Simulation summary

According to PBEsol, ordered Rb3TeSe0.5S0.5 (space group P3) has a formation enthalpy of -0.98 eV per atom.
According to r2SCAN, SrAs2S4 (space group P1) has a formation enthalpy of -0.81 eV per atom.
According to PET-OMat-S (machine-learned potential), TiNb5 (space group P-6m2) has a formation enthalpy of 0.18 eV per atom.
According to SevenNet-0 (machine-learned potential), LiLaS2 (space group P-3m1) has a formation enthalpy of -1.76 eV per atom.
At the SOGGA level, Ti3TaNb2Mn3Ru3 (space group Cmm2) shows a formation enthalpy of -0.43 eV per atom.
At the MS2 level, TaCu2Ga3 (space group P4/mmm) (remark: doubtful: it includes the strain energy of another functional's geometry) shows a formation enthalpy of -0.08 eV per atom.
According to vdW-DF-C09, LiSnSb (space group P3m1) (remark: doubtful: it relaxed to a cell whose proportions differ from the given one's by over 8%) has a formation enthalpy of -0.20 eV per atom.
According to HSE06, HfAuMg2 (space group F-43m) has a formation enthalpy of -0.19 eV per atom.
According to r2SCAN, La2Se2HF (space group P-6m2) has a formation enthalpy of -2.55 eV per atom.
According to PBEsol, Ti4PN2S (space group P-6m2) has a formation enthalpy of -1.68 eV per atom.
According to r2SCAN-L, ordered In1.75Al0.25NP (space group P3m1) has a formation enthalpy of -0.09 eV per atom.
At the PET-OMat-S (machine-learned potential) level, Pt4Mg3In5 (space group P-43m) shows a formation enthalpy of -0.57 eV per atom.